compound & symmetry & case & method & result \\
\hline
Bi4Si3O12 & I-43d & F on O's site & the study of a defect in HSE06 (with r²SCAN's lattice and size correction) & dopant donor level below the conduction-band bottom, by HSE06 1.43 eV; defect's acceptor level by HSE06, above the valence-band top 3.96 eV; defect's deepest level by HSE06, from the nearer band edge 1.43 eV \\
Y11ThTa3TcO28 & P2, No. 3 & - & PBE0 & volume 13.2 Å³ per atom \\